Crystal	Space group	Theory	⟨q_Bader⟩(C) [e]	⟨q_Bader⟩(H) [e]	⟨q_Bader⟩(O) [e]	⟨q_Bader⟩(N) [e]	⟨q_Bader⟩(S) [e]
C3H8N4O2S	P21/c	r²SCAN+rVV10	1.46	0.45	-1.29	-1.34	-0.04